Calculated properties

We ran GGA-PBEsol on orthorhombic Hf3NbN4 (space group Fmmm, no. 69) and found that its E_form is -1.81 eV/atom.